CrAlCl6 (R3) | rev-vdW-DF2 | energy of formation -1.5 eV per atom
ScGaN$_2$ (R$\bar{3}$m, rhombohedral) | SevenNet-0 (machine-learned potential) | energy of formation -1.0 eV per atom
MgTi$_{11}$Si$_8$ (P4/m, tetragonal) | PBE | energy of formation -0.7 eV per atom
Ge$_2$Ga$_2$S$_5$ (P$\bar{3}$m1, trigonal) | MS2 (remark: doubtful: it includes the strain energy of another functional's geometry) | energy of formation -0.4 eV per atom
Y6AlC2Pb (P4/mmm) | PET-OMAD-S (machine-learned potential) | energy of formation -0.6 eV per atom
GaAlInP3 (P1) | r2SCAN | energy of formation -0.5 eV per atom
Ba2CaZr3O9 (P-3m1) | PBEsol | energy of formation -3.3 eV per atom
TiSnS$_4$ (Imma, orthorhombic) | r2SCAN (remark: doubtful: it includes the strain energy of another functional's geometry) | energy of formation -0.9 eV per atom
BaPbZr2O6 (P4/mmm) | SevenNet-l3i5 (machine-learned potential) | energy of formation -2.8 eV per atom
WP (tungsten phosphide) (P$\bar{6}$m2, hexagonal) | RPBE | energy of formation -0.4 eV per atom
Sb$_2$InP$_3$ (P$\bar{6}$m2, hexagonal) | MACE-MPA-0 (machine-learned potential) | energy of formation 0.2 eV per atom
YInAl2N4 (Pmm2) | PET-MAD-S 1.6+D3(BJ) (machine-learned potential) | energy of formation -1.1 eV per atom
willemite-II silicon nitride | r2SCAN | energy of formation -1.2 eV per atom [measured: Si3N4 (β, P63): formation enthalpy -827.8 kJ/mol]
GeSn2C2 (R3m) | rev-vdW-DF2 | energy of formation 0.9 eV per atom
ScTaFe$_4$ (P6$_3$mc, hexagonal) | PBEsol (remark: doubtful: it includes the strain energy of another functional's geometry) | energy of formation -0.2 eV per atom
MgZnTe$_2$ (R3m, rhombohedral) | LDA | energy of formation -0.6 eV per atom